Computed values

transition-state theory on r²SCAN+rVV10 run on pristine Ru(0001), reaction [C5H14NSi]* + Hf(OiPr)4 → OiPr* + [C5H14NSi]Hf(OiPr)3* (Hf(OiPr)4 = tetraisopropoxohafnium) at a full inhibitor layer of (dimethylamino)trimethylsilane (bound by SiMe3(NMe2) → SiC5H14N* + ½ H2; 1.9 per nm²), supercell area 1.57 nm², p_gas = 10 Pa (remark: not checked against measurements; an unconfirmed saddle; with estimated vibrations) finished: log10(A / s⁻¹) for the reaction from the adsorbed state at 250 °C = 11.4, log10 of the first-order rate constant for reaction of the adsorbed species, in s⁻¹, at 250 °C = -3.3